MACE-MPA-0 (machine-learned potential) run on FeCoNi2B2 (space group Fmm2), (110) surface, 7.2 Å film finished: surface energy = 2.76 J/m²
DFT (r2SCAN) run on TiAl2 (space group Cmmm), (100) surface, 11.8 Å film (remark: doubtful: it includes the strain energy of another functional's geometry) finished: surface energy = 1.90 J/m²
DFT (LDA) run on cubic zirconium oxysulfide(001) surface, 11.3 Å slab finished: surface energy = 1.74 J/m²
AM05 run on trigonal CuNiSb₂(101̄0) surface (space group P3̄m1, No. 164), 7.0 Å slab finished: surface energy = 0.93 J/m²
DFT (r2SCAN) run on orthorhombic GaIn₂AsSb₂(010) surface (space group Imm2, No. 44), 6.7 Å slab (remark: doubtful: it includes the strain energy of another functional's geometry) finished: surface energy = 0.54 J/m²
MACE-MPA-0 (machine-learned potential) run on orthorhombic Ni₃Fe₂Mn(110) surface (space group Pmmm, No. 47), 8.1 Å slab finished: surface energy = 2.12 J/m²
DFT (r2SCAN) run on Ru2CoCuAl2 (space group Cmmm), (100) surface, 8.2 Å film (remark: doubtful: it includes the strain energy of another functional's geometry) finished: surface energy = 2.28 J/m²
PET-OMat-S (machine-learned potential) run on trigonal NbVCN(112̄0) surface (space group P3m1, No. 156), 5.8 Å slab finished: surface energy = 2.52 J/m²
DFT (r2SCAN) run on LiZn3 (space group P63/mmc), (0001) surface, 8.7 Å film (remark: doubtful: it includes the strain energy of another functional's geometry) finished: surface energy = 0.91 J/m²
DFT-PBEsol run on rhombohedral ordered Na₀.₅Li₀.₅Cl(112̄0) surface (space group R3̄m, No. 166), 5.6 Å slab finished: surface energy = 0.35 J/m²
r2SCAN+rVV10 run on rhombohedral Bi (space group R-3m), (0001) surface, 15.5 Å film finished: surface energy = 0.31 J/m² [experiment: Bi (phase not stated): mean surface energy 0.5 J/m² (513 K)]
DFT-PBE run on orthorhombic silicon dioxide(110) surface (space group C222₁, No. 20), 8.8 Å slab finished: surface energy = 1.55 J/m² [experiment: SiO2 (phase not stated): mean surface energy 0.2577 J/m² (powder, filler surface in air, sum of dispersion and polar components, gravimetric wetting measurement)]
DFT-PBE run on trigonal ordered Cd₀.₅Zn₀.₅Se(112̄0) surface (space group P3m1, No. 156), 6.2 Å slab (remark: doubtful: it includes the strain energy of another functional's geometry) finished: surface energy = 0.31 J/m²
SevenNet-0 (machine-learned potential) run on Co2NiSi6 (space group P-3m1), (11-20) surface, 5.6 Å film finished: surface energy = 1.00 J/m²
PW91 run on orthorhombic AlIn₂P₂Sb(010) surface (space group Imm2, No. 44), 8.5 Å slab (remark: doubtful: it includes the strain energy of another functional's geometry) finished: surface energy = 0.55 J/m²
PBEsol+D3(BJ) run on cubic In₃La(111) surface (space group Pm3̄m, No. 221), 8.2 Å slab (remark: doubtful: it includes the strain energy of another functional's geometry) finished: surface energy = 1.26 J/m²